DFT results

According to transition-state theory on RPBE with PBEsol's prefactor, a single Cu adatom on a bilayer of Ni adopting the in-plane lattice of Cu(100) (remark: not checked against measurements; the added element's arrangement is assumed; the prefactor is assumed, and may be tenfold off) has an atomic exchange rate per path, adatom with surface atom, at 25 °C of 0.0014 s⁻¹, an atomic exchange rate per path, adatom with surface atom, at 100 °C of 1.7 s⁻¹, an atomic exchange rate per path, adatom with surface atom, at 250 °C of 5900 s⁻¹ and an atomic exchange rate per path, adatom with surface atom, at 400 °C of 530000 s⁻¹.
At the transition-state theory on PBEsol with r²SCAN+rVV10's prefactor level, a single Cu adatom on Si-substituted Ta(110) (Si in 1/4 of the top layer) (remark: not checked against measurements; the added element's arrangement is assumed; the prefactor is assumed, and may be tenfold off) shows an atomic exchange rate per path, adatom with surface atom, at 25 °C of 18 s⁻¹, an atomic exchange rate per path, adatom with surface atom, at 100 °C of 3400 s⁻¹, an atomic exchange rate per path, adatom with surface atom, at 250 °C of 1.4e+06 s⁻¹ and an atomic exchange rate per path, adatom with surface atom, at 400 °C of 3.8e+07 s⁻¹.
At the transition-state theory on r²SCAN+rVV10 level, Ru/Ag(2 ML)/Mo(110) (single adatom, pseudomorphic film) (remark: not checked against measurements; the added element's arrangement is assumed; the prefactor is assumed, and may be tenfold off) shows an atomic exchange rate per path, adatom with surface atom, at 25 °C of 1.2 s⁻¹, an atomic exchange rate per path, adatom with surface atom, at 100 °C of 370 s⁻¹, an atomic exchange rate per path, adatom with surface atom, at 250 °C of 260000 s⁻¹ and an atomic exchange rate per path, adatom with surface atom, at 400 °C of 9.9e+06 s⁻¹.
At the transition-state theory on PBEsol with r²SCAN+rVV10's prefactor level, a single Ru adatom on two layers of pseudomorphic Pd on W(110) (remark: not checked against measurements; the adatom is metastable, as it's lower once it enters or rearranges the surface; the added element's arrangement is assumed; the prefactor is assumed, and may be tenfold off) shows an atomic exchange rate per path, adatom with surface atom, at 25 °C of 1.5e+07 s⁻¹, an atomic exchange rate per path, adatom with surface atom, at 100 °C of 1.8e+08 s⁻¹, an atomic exchange rate per path, adatom with surface atom, at 250 °C of 3e+09 s⁻¹ and an atomic exchange rate per path, adatom with surface atom, at 400 °C of 1.5e+10 s⁻¹.
At the transition-state theory on RPBE with r²SCAN+rVV10's prefactor level, a single Al adatom on Al(100) (remark: the same calculation in r2SCAN+rVV10 missed its lab check on barriers; the prefactor is assumed, and may be tenfold off) shows an atomic exchange rate per path, adatom with surface atom, at 25 °C of 1.1e+11 s⁻¹ and an atomic exchange rate per path, adatom with surface atom, at 100 °C of 2.6e+11 s⁻¹.